Computed values

- orthorhombic LaInO3: vdW-DF2 computed minimum direct band gap 2.41 eV